First-principles data

Calculations on barium lanthanum oxide (Ba7LaO8) (Fm-3m) with r2SCAN+rVV10 yield a rigidity modulus of 41 GPa and a modulus of elasticity of 106 GPa. Calculations on interstitial H in Sc3V7C8 (I4/m) with r²SCAN yield a binding energy of a single interstitial H atom of 0.91 eV and a volume change on inserting one H atom of 0.5 Å³. Calculations on beta-calcium tetraborate with DD-r2SCANH yield a calculated VBM–CBM gap of 10.70 eV. With a search for surface states (r2SCAN), we obtain for aluminum selenide (Cc) (face: (0 1 0)) a calculated total extent of surface states into the band gap of 0.35 eV, a calculated extent of occupied surface states into the band gap of 0.02 eV and a calculated band gap narrowing due to unoccupied surface states of 0.32 eV.